First-principles data

Cs2ReI4Cl2 in C2/m
functional: r²SCAN+rVV10
conduction-band effective mass: 6.40 mₑ

AuGaSe2 in I-42m
functional: r²SCAN+rVV10
conduction-band effective mass: 0.51 mₑ